Computed values

formula	system	functional	remark	result
amorphous In-Ga oxide (In:Ga = 2:1)	O atom (bonded to 4 In at 2.07 to 2.42 Å), defect-free, quenched sample 5	HSE06 on r2SCAN geometries	such values missed their lab check; a learned potential made the glass	oxygen-17 quadrupolar coupling C_Q -3.61 MHz
amorphous In-Zn oxide (In:Zn = 2:1)	O atom (bonded to 3 In and 1 Zn; 3.16 Å from the defect) at an O vacancy holding two H (charge 0; as two H on metals; the missing O was bonded to 1 In and 2 Zn; nearest metals Zn at 2.0 Å, In at 2.1 Å, Zn at 2.3 Å, In at 3.4 Å and In at 3.4 Å)	LAK on r2SCAN geometries	such values missed their lab check; a learned potential made the glass	oxygen-17 quadrupolar coupling C_Q 2.80 MHz
amorphous InZnO_x (In/Zn = 1/5)	O atom (bonded to 4 Zn; 3.48 Å from the defect) at an O vacancy (charge 0; the missing O was bonded to 4 Zn; nearest metals Zn at 1.6 Å, Zn at 1.8 Å, Zn at 1.8 Å, Zn at 2.2 Å and Zn at 2.7 Å)	HSE06 on r2SCAN geometries	such values missed their lab check; a learned potential made the glass; it may ionize in a larger cell	oxygen-17 quadrupolar coupling C_Q 2.92 MHz
amorphous InZnO_x (In/Zn = 1/3)	O atom (bonded to 2 In and 2 Zn at 1.93 to 2.44 Å), defect-free, quenched sample 6	HSE06 on r2SCAN geometries	such values missed their lab check; a learned potential made the glass	oxygen-17 quadrupolar coupling C_Q 3.74 MHz
InGaZnO4 (amorphous, quench rate = 270 K/ps)	O atom (bonded to 2 In and 1 Zn; 2.28 Å from the defect) at an O vacancy with one H 4.6 Å away (charge +1; as H on metal; the missing O was bonded to 1 In and 3 Zn; the metals nearest to the vacant site are Zn at 1.9 Å, Zn at 2.3 Å, In at 2.6 Å, Zn at 2.9 Å and Ga at 3.2 Å)	LAK on r2SCAN geometries	such values missed their lab check; a learned potential made the glass; includes a lasting rearrangement of the glass	oxygen-17 quadrupolar coupling C_Q 5.20 MHz
amorphous GaZnO_x (Ga/Zn = 1/2)	O atom (bonded to 4 Zn at 1.92 to 2.16 Å), defect-free, quenched sample 3	r2SCAN meta-GGA	such values missed their lab check; a learned potential made the glass	oxygen-17 quadrupolar coupling C_Q -1.30 MHz; asymmetry η_Q of the quadrupole coupling tensor 0.39
amorphous InGaO_x (In/Ga = 1/5)	O atom (neighbours Ga at 1.88 Å (which has 4 O), Ga at 2.04 Å (4 O), Ga at 2.04 Å (4 O), In at 2.19 Å (6 O); 2.34 Å from the defect) at interstitial H (charge -1; as H on metal; nearest metals Ga at 1.6 Å, Ga at 1.9 Å, Ga at 2.6 Å, Ga at 2.9 Å and Ga at 3.0 Å)	LAK on r2SCAN geometries	such values missed their lab check; a learned potential made the glass; usually not the lowest form at this charge; the sign means little, as η is near 1	oxygen-17 quadrupolar coupling C_Q -2.22 MHz; asymmetry η_Q of the quadrupole coupling tensor 0.92
amorphous Ga2O3	O atom (neighbours Ga at 1.83 Å (which has 4 O), Ga at 1.85 Å (4 O), Ga at 1.86 Å (5 O); 2.79 Å from the defect) at an O vacancy (charge +2; the missing O was bonded to 2 Ga; nearest metals Ga at 2.5 Å, Ga at 2.9 Å, Ga at 3.2 Å, Ga at 3.4 Å and Ga at 3.6 Å)	LAK on r2SCAN geometries	such values missed their lab check; a learned potential made the glass; includes a lasting rearrangement of the glass	oxygen-17 quadrupolar coupling C_Q 6.13 MHz; asymmetry η_Q of the quadrupole coupling tensor 0.35
am-In2O3	O atom (bonded to 4 In; 3.85 Å from the defect) at an O vacancy (charge +2; the missing O was bonded to 3 In; nearest metals In at 2.2 Å, In at 2.4 Å, In at 2.6 Å, In at 3.0 Å and In at 3.4 Å)	r2SCAN meta-GGA	such values missed their lab check; a learned potential made the glass	oxygen-17 quadrupolar coupling C_Q -3.48 MHz; asymmetry η_Q of the quadrupole coupling tensor 0.74
a-InGaZnO (In:Ga:Zn = 4:1:1)	O atom (bonded to 1 In and 2 Ga; to 2 In and 2 Ga without the defect; 3.17 Å from the defect) at interstitial H (charge -1; as H on metal; nearest metals In at 1.8 Å, Zn at 2.0 Å, In at 2.6 Å, Ga at 3.0 Å and Ga at 3.2 Å)	HSE06 on r2SCAN geometries	such values missed their lab check; a learned potential made the glass; usually not the lowest form at this charge	oxygen-17 quadrupolar coupling C_Q 4.96 MHz
a-InGaZnO (In:Ga:Zn = 2:1:3)	O atom (bonded to 1 In, 1 Ga and 1 Zn at 1.82 to 2.19 Å), defect-free, quenched sample 4	r2SCAN meta-GGA	such values missed their lab check; a learned potential made the glass; the sign means little, as η is near 1	oxygen-17 quadrupolar coupling C_Q -5.21 MHz; asymmetry η_Q of the quadrupole coupling tensor 0.95
amorphous In-Zn oxide (In:Zn = 1:2)	O atom (bonded to 2 In and 2 Zn; to 2 In and 1 Zn without the defect; 2.81 Å from the defect) at interstitial H (charge -1; as H on metal; nearest metals In at 1.9 Å, In at 2.0 Å, Zn at 2.8 Å, In at 2.9 Å and Zn at 3.1 Å)	HSE06 on r2SCAN geometries	such values missed their lab check; a learned potential made the glass; usually not the lowest form at this charge	oxygen-17 quadrupolar coupling C_Q -1.17 MHz
a-InGaZnO (In:Ga:Zn = 2:3:1)	O atom (neighbours Ga at 1.80 Å (which has 4 O), Ga at 1.92 Å (4 O), In at 2.21 Å (6 O); 3.4 Å from the defect) at an O vacancy holding one H (charge +1; as H on metal; the missing O was bonded to 1 In and 2 Ga; nearest metals Ga at 1.6 Å, In at 2.5 Å, Ga at 2.8 Å, Ga at 2.8 Å and In at 3.2 Å)	r2SCAN meta-GGA	such values missed their lab check; a learned potential made the glass; includes a lasting rearrangement of the glass; the sign means little, as η is near 1	oxygen-17 quadrupolar coupling C_Q 5.87 MHz; asymmetry η_Q of the quadrupole coupling tensor 0.98
a-InGaZnO (In:Ga:Zn = 5:1:6)	O atom (bonded to 1 In and 3 Zn; to 1 In and 2 Zn without the defect; 3.84 Å from the defect) at interstitial H (charge +1; as a hydroxyl; nearest metals Zn at 2.4 Å, Zn at 2.4 Å, In at 2.6 Å, Ga at 2.7 Å and In at 2.9 Å)	r2SCAN meta-GGA	such values missed their lab check; a learned potential made the glass	oxygen-17 quadrupolar coupling C_Q 1.76 MHz; asymmetry η_Q of the quadrupole coupling tensor 0.68
amorphous InZnO_x (In/Zn = 5/1)	O atom (bonded to 3 In; 2.61 Å from the defect) at interstitial H (charge +1; as a hydroxyl; nearest metals In at 2.4 Å, In at 2.6 Å, Zn at 2.8 Å, In at 2.8 Å and In at 2.8 Å)	r2SCAN meta-GGA	such values missed their lab check; a learned potential made the glass	oxygen-17 quadrupolar coupling C_Q 4.84 MHz; asymmetry η_Q of the quadrupole coupling tensor 0.13
a-InGaZnO (In:Ga:Zn = 3:2:1)	O atom (bonded to 2 In and 1 Ga at 1.87 to 2.12 Å), defect-free, quenched sample 7	r2SCAN meta-GGA	such values missed their lab check; a learned potential made the glass	oxygen-17 quadrupolar coupling C_Q 5.20 MHz; asymmetry η_Q of the quadrupole coupling tensor 0.88
amorphous GaZnO_x (Ga/Zn = 2/1)	O atom (neighbours Ga at 1.83 Å (which has 3 O), Ga at 1.98 Å (5 O), Ga at 2.07 Å (5 O); 2.87 Å from the defect) at an O vacancy (charge 0; the missing O was bonded to 2 Ga and 1 Zn; nearest metals Ga at 1.5 Å, Ga at 1.6 Å, Zn at 1.6 Å, Zn at 3.7 Å and Ga at 3.8 Å)	HSE06 on r2SCAN geometries	such values missed their lab check; a learned potential made the glass	oxygen-17 quadrupolar coupling C_Q 3.71 MHz; asymmetry η_Q of the quadrupole coupling tensor 0.56
amorphous GaZnO_x (Ga/Zn = 5/1)	O atom (bonded to 2 Ga and 1 Zn; 2.89 Å from the defect) at interstitial H (charge -1; as H on metal; nearest metals Ga at 1.7 Å, Zn at 1.7 Å, Ga at 3.0 Å, Ga at 3.1 Å and Ga at 3.2 Å)	HSE06 on r2SCAN geometries	such values missed their lab check; a learned potential made the glass; usually not the lowest form at this charge; includes a lasting rearrangement of the glass	oxygen-17 quadrupolar coupling C_Q 5.18 MHz
amorphous In-Ga-Zn oxide (In:Ga:Zn = 5:1:3)	O atom (neighbours Zn at 1.88 Å (which has 4 O), In at 2.05 Å (5 O), In at 2.09 Å (6 O); 3.1 Å from the defect) at interstitial H (charge -1; as H on metal; nearest metals In at 1.8 Å, In at 2.0 Å, Zn at 2.5 Å, Zn at 2.7 Å and In at 2.9 Å)	r2SCAN meta-GGA	such values missed their lab check; a learned potential made the glass; usually not the lowest form at this charge	oxygen-17 quadrupolar coupling C_Q 4.22 MHz; asymmetry η_Q of the quadrupole coupling tensor 0.50
amorphous InGaO_x (In/Ga = 1/2)	O atom (bonded to 1 In and 2 Ga; 3.92 Å from the defect) at an O vacancy holding two H (charge 0; as two H on metals; the missing O was bonded to 2 In and 1 Ga; nearest metals Ga at 1.9 Å, Ga at 2.7 Å, In at 2.9 Å, Ga at 3.2 Å and In at 3.3 Å)	LAK on r2SCAN geometries	such values missed their lab check; a learned potential made the glass; the sign means little, as η is near 1	oxygen-17 quadrupolar coupling C_Q 2.43 MHz
amorphous In-Ga-Zn oxide (In:Ga:Zn = 1:1:2)	O atom (bonded to 2 Ga and 1 Zn at 1.89 to 1.93 Å), defect-free, quenched sample 8	r2SCAN meta-GGA	such values missed their lab check; a learned potential made the glass	oxygen-17 quadrupolar coupling C_Q 3.41 MHz; asymmetry η_Q of the quadrupole coupling tensor 0.66
amorphous InGaO_x (In/Ga = 1/1)	O atom (bonded to 2 In and 1 Ga; 1.60 Å from the defect) at interstitial H (charge -1; as a hydroxyl; nearest metals Ga at 2.3 Å, Ga at 2.5 Å, In at 2.5 Å, In at 3.2 Å and In at 3.2 Å)	r2SCAN meta-GGA	such values missed their lab check; a learned potential made the glass; metals trap two of the electrons, and in HSE06 such forms are almost never as stable as charge +1; includes a lasting rearrangement of the glass; the sign means little, as η is near 1	oxygen-17 quadrupolar coupling C_Q 2.78 MHz; asymmetry η_Q of the quadrupole coupling tensor 0.94
a-InGaZnO (In:Ga:Zn = 1:4:1)	O atom (bonded to 1 In, 1 Ga and 2 Zn; 2.81 Å from the defect) at interstitial H (charge -1; as H on metal; nearest metals In at 1.9 Å, Ga at 1.9 Å, Zn at 2.6 Å, Ga at 2.8 Å and Zn at 3.1 Å)	HSE06 on r2SCAN geometries	such values missed their lab check; a learned potential made the glass; usually not the lowest form at this charge; includes a lasting rearrangement of the glass; the sign means little, as η is near 1	oxygen-17 quadrupolar coupling C_Q 2.02 MHz
amorphous GaZnO_x (Ga/Zn = 1/5)	O atom (bonded to 4 Zn; 2.87 Å from the defect) at interstitial H (charge -1; as H on metal; nearest metals Zn at 1.6 Å, Zn at 1.7 Å, Zn at 2.7 Å, Zn at 2.9 Å and Zn at 3.0 Å)	HSE06 on r2SCAN geometries	such values missed their lab check; a learned potential made the glass; usually not the lowest form at this charge; includes a lasting rearrangement of the glass	oxygen-17 quadrupolar coupling C_Q -2.07 MHz